DFT results

Crystal  Symmetry  System  Functional  Result  measured
calcite-type AlBO3  R-3c  -  r²SCAN+rVV10  crystal density 3.63 g/cc; energy above the convex hull of competing phases -21 meV/atom; cohesive energy 6.71 eV/atom  -
Pd5SnTe2  I4/mmm  -  r²SCAN+rVV10  crystal density 9.51 g/cc; energy above the convex hull of competing phases -1 meV/atom; cohesive energy 4.29 eV/atom; density of states at the Fermi level 0.32 per eV per atom  -
Zr7S8  Fm-3m  -  r2SCAN  crystal density 5.32 g/cc; cohesive energy 5.91 eV/atom; density of states at the Fermi level 0.612 per eV per atom  -
LiY3MgAs4  R3m  -  r²SCAN+rVV10  crystal density 4.85 g/cc; cohesive energy 4.68 eV/atom  -
Hf2ZrTcO  P4/mmm  -  PBEsol  crystal density 11.79 g/cc; energy above the convex hull of competing phases -30 meV/atom; density of states at the Fermi level 0.48 per eV per atom  -
TmMgAgAs2  P3m1  -  r²SCAN+rVV10  crystal density 7.05 g/cc; energy above the convex hull of competing phases 46 meV/atom  -
K2PdP2  Cmcm  -  r²SCAN+rVV10  crystal density 3.10 g/cc; energy above the convex hull of competing phases 214 meV/atom; cohesive energy 3.09 eV/atom; density of states at the Fermi level 0.38 per eV per atom  density 3.142 g/cm³ (K2PdAs2 type, X-ray)
Zr6Al5C9  P6_3/mmc  -  r²SCAN+rVV10  crystal density 5.36 g/cc; energy above the convex hull of competing phases 32 meV/atom; cohesive energy 6.91 eV/atom; density of states at the Fermi level 0.12 per eV per atom  -
TaV3B6  Amm2  -  r2SCAN  crystal density 7.58 g/cc; energy above the convex hull of competing phases 17 meV/atom; density of states at the Fermi level 0.37 per eV per atom  -
Sr3Ta2O8  C2/c  -  r2SCAN  crystal density 6.29 g/cc; energy above the convex hull of competing phases 68 meV/atom; cohesive energy 6.63 eV/atom  -
mercury dibromide  I4/mmm  -  r2SCAN  crystal density 4.58 g/cc; energy above the convex hull of competing phases 124 meV/atom; cohesive energy 1.49 eV/atom  HgBr2 (Cmc21): cohesive energy 1.57 eV per atom (heats of formation); HgBr2 (orthorhombic, Cmc21): density 6.053 g/cm³ (specific gravity)
CuPtF4  P-1  -  r²SCAN+U  crystal density 7.40 g/cc; energy above the convex hull of competing phases 110 meV/atom; density of states at the Fermi level 0.36 per eV per atom  -
ZrNbAl6  P4/mmm  -  r2SCAN  crystal density 4.33 g/cc; energy above the convex hull of competing phases 22 meV/atom; cohesive energy 4.69 eV/atom; density of states at the Fermi level 0.22 per eV per atom  -
Fe2Ni  I4/mmm  -  r2SCAN  crystal density 8.24 g/cc; energy above the convex hull of competing phases 26 meV/atom; cohesive energy 4.71 eV/atom; density of states at the Fermi level 0.66 per eV per atom  -
InSnGeAs  R3m  -  r²SCAN+rVV10  crystal density 5.58 g/cc; energy above the convex hull of competing phases 40 meV/atom; cohesive energy 3.45 eV/atom  -
La3Al4O7  I4/mmm  -  r2SCAN  crystal density 5.83 g/cc; energy above the convex hull of competing phases 217 meV/atom; cohesive energy 6.17 eV/atom; density of states at the Fermi level 0.26 per eV per atom  -
LuSbS3  Pnma  -  r²SCAN+rVV10  crystal density 5.36 g/cc; energy above the convex hull of competing phases 17 meV/atom; cohesive energy 4.63 eV/atom  -
CuZn2Au3Si2Te8  P-4  -  r2SCAN  crystal density 6.76 g/cc; energy above the convex hull of competing phases 62 meV/atom; cohesive energy 2.96 eV/atom  -
NiPt2Al6  P-3m1  -  PBEsol  crystal density 6.89 g/cc; density of states at the Fermi level 0.42 per eV per atom  -
K3NbO4  P-1  -  r²SCAN+rVV10  crystal density 3.59 g/cc; cohesive energy 4.99 eV/atom  -
pyrite-type SiN2  -  -  r2SCAN  crystal density 4.26 g/cc; energy above the convex hull of competing phases 375 meV/atom; cohesive energy 5.37 eV/atom  -
Ba2Pd(PO4)2  C2/m  -  r2SCAN  crystal density 4.46 g/cc; energy above the convex hull of competing phases 6 meV/atom; cohesive energy 5.54 eV/atom  -
CoAl(BO3)2  R32  -  r2SCAN  crystal density 4.30 g/cc; energy above the convex hull of competing phases 29 meV/atom; cohesive energy 6.19 eV/atom  -
Hf3V4O16  P-1  no spin  r²SCAN+U  crystal density 6.50 g/cc  -